| Formula | System | Functional | Remark | Adsorption energy (negative if bound) [eV] |
|---|---|---|---|---|
| SiMe3(OMe) adsorbed on bare Mo(110) | coverage 0.89 × 10¹⁴ cm⁻², molecular state | rev-vdW-DF2 | the same calculation in r2SCAN+rVV10 missed its lab check | -0.85 |
| RuCp2 adsorbed on Si(111), with one CH3 on each top Si atom | coverage 0.87 × 10¹⁴ cm⁻², molecular state | RPBE-D3//r2SCAN+rVV10 | not checked against measurements | -0.38 |
| acetylacetone (enol) adsorbed on β-Si3N4(0001) with 6.0 NH2 and 6.0 NH per nm² | coverage 0.67 × 10¹⁴ cm⁻², molecular state | RPA+rSE@PBEsol//r2SCAN+rVV10 | not checked against measurements; at best metastable, as a reacted form is lower in r2SCAN+rVV10 | -0.49 |
| SiH2(NHtBu)2 adsorbed on hydroxylated monoclinic HfO2(-111), with 2.3 terminal OH, 2.3 bridging OH and 2.3 H2O per nm² | coverage 0.76 per nm², intact | ωB97M-V//r2SCAN+rVV10 | not checked against measurements | -1.23 |